formula	space group	system	method	result
K3NaO10S4	Pm	-	DFT-PBEsol	mean distance from K to its 7 nearest neighbours 2.813 Å; mean distance from Na to its 7 nearest neighbours 2.638 Å
AsB5Bi2P2	C2	at 5 GPa	GW (G0W0 from r²SCAN)	computed smallest direct gap 2.114 eV